rev-vdW-DF2 run on MeCp adsorbed on Si-terminated PtSi(011) (axes b < a < c) finished: q_ads (Bader) = -1.07 e, ΔWF on adsorption, 1.58 nm² per adsorbate = -0.46 eV, highest-frequency harmonic mode of the adsorbate = 3088 cm⁻¹
PBE0-D3(BJ)//ωB97X-D3(BJ) run on the gas-phase dissociative ionization e⁻ + RuCp(allyl)(CO) → RuCp(CO) + allyl⁺ + 2 e⁻ (remark: not checked against measurements) finished: thermochemical threshold E_th(0 K) = 11.72 eV
r²SCAN-D4//ωB97X-D3(BJ) run on the gas-phase dissociation Ni(dmap)2 → Ni(dmap) + dmap, dmap: 1-dimethylamino-2-propoxo (remark: not checked against measurements; the double hybrid and the other functionals disagree) finished: bond cleavage energy at 0 K = 4.50 eV
HSE06 at r²SCAN's lattice run on gallium nitride (GaN), interstitial oxygen atom, charge 0, Cs symmetry, local vibrational mode: the highest of 3, mainly a stretch of N-O finished: harmonic vibrational frequency = 1100 cm⁻¹
PBEsol on HSE06 geometries run on anatase titanium dioxide (I4_1/amd), copper atom occupying a titanium lattice site, charge 0, spin 3/2, about C2v symmetry, nucleus: Cu with 6 O at 1.96 to 2.02 Å, part of the defect and with the most spin (remark: a lower, rearranged state exists) finished: Voronoi spin population of the atom = 0.927 electrons
r²SCAN + dilute-defect thermodynamics run on YSi (Cmcm), 0.2 at.% excess Si (remark: this method missed its lab check on diffusion in compounds) finished: c-axis effective activation energy for diffusion mediated by Si vacancies at 300 °C, E_f + E_m = 4.39 eV, c-axis effective activation energy for diffusion mediated by Y vacancies at 300 °C, E_f + E_m = 2.87 eV, E_a = E_f + E_m for diffusion along [001] mediated by Y antisite-vacancy pairs at 300 °C, effective value = 11.83 eV, effective activation energy of Y interstitial diffusion along the c axis at 300 °C (formation + migration) = 9.17 eV
r²SCAN+rVV10 run on otherwise H-covered Ge(001)-2×1, reaction SiH4(g) → SiH3* + H* (dissociative adsorption; SiH3 goes to the Ge atom and H to the Sn atom) at the two atoms of one dimer (bare Ge and bare Sn), 2.56 nm² cell finished: d(Si–Ge) at the TS (bond formed) = 2.97 Å, d(H–Sn) at the TS (bond formed) = 1.85 Å, d(Si–H) at the TS (bond cleaved) = 2.05 Å, lower bound on ν‡ (imaginary mode, absolute value) = 473 cm⁻¹
B2GP-PLYP-D3(BJ)//ωB97X-D3(BJ) run on gas-phase dissociative ionization e⁻ + SiMe3(OPh) → SiMe3⁺ + OPh + 2 e⁻ (remark: not checked against measurements; spin-contaminated) finished: thermochemical threshold E_th(0 K) = 10.68 eV
ωB97M-V//ωB97X-D3(BJ) run on gaseous SeEt2, name: diethylselenium finished: vertical IE = 8.08 eV
r²SCAN-D4//ωB97X-D3(BJ) run on the gas-phase dissociative ionization e⁻ + HfF(NMe2)2 → Hf(NMe2)2⁺ + F + 2 e⁻ (remark: not checked against measurements) finished: thermochemical threshold E_th(0 K) = 12.57 eV
r²SCAN+rVV10 run on pristine TiN(100), reaction HfCp2Me2 → Hf(C5H5)Me2* + C5H5* (HfCp2Me2 = bis(cyclopentadienyl)dimethylhafnium), supercell area of 1.16 nm² (remark: this method missed its lab check on barriers) finished: activation energy from the adsorbed state = 1.28 eV, E_TS − E(separated reactants) = 0.28 eV
HSE06 run on wurtzite AlN with Sc on 33.3% of the cation sites, stress-free, one quasi-random Al32Sc16N48 cell, single domain finished: elastic tensor component C11 = 316 GPa, elastic tensor component C12 = 150 GPa, elastic tensor component C13 = 134 GPa, elastic tensor component C33 = 208 GPa, elastic tensor component C44 = 105 GPa